First-principles data

reaction MoO2(acac)2* → MoO2(CH3C(O)CC(CH3)O)(acac)* + H* on Mo(110) precovered with 24.0 B per nm², 1.75 nm² cell, acac: acetylacetonate | rev-vdW-DF2 (remark: this method missed its lab check on clean surfaces' barriers; the barrier may be too high, as the path starts above the reactants' lowest state; the search may have missed a lower arrangement of the layer; it binds differently on the clean surface) | coverage-induced shift of the transition-state energy from its clean-surface value, both relative to the gas phase 4.23 eV
rhodium silicide [No. 62], Cr_{Si}, rich limits set by the pure elements or spontaneous vacancies, ignoring other compounds | PBEsol on r2SCAN geometries (remark: not checked against measurements) | Cr impurity formation energy in the Rh-rich limit, referenced to bulk Cr 1.56 eV | Cr impurity formation energy in the Si-rich limit, referenced to bulk Cr 3.33 eV
Si(CH3)3(N(C(CH3)(NCH3))(CH3))* dissociation to Me-amd* and Si(CH3)3* on a nickel (111) surface, Me-amd: N,N'-dimethylacetamidinate | optB88-vdW//rev-vdW-DF2 (remark: the same calculation in rev-vdW-DF2 missed its lab check) | E_a from the adsorbed reactant 0.98 eV | E_TS relative to the gas-phase reactant -0.57 eV
near-interface interstitial H atom in the Al2SiO5-on-GaN(0001) stack, 2.8 Å into the amorphous Al2SiO5 from interface 2, the N face, (000-1), of GaN against Al2SiO5, bonded to 1 O at charge +1, bonded to 1 Al at charge -1 | HISS (remark: one site in one model; one charge is only metastable; the same calculation in HSE06 missed its lab check) | ε(+1/0) − E_VBM, GaN 5.21 eV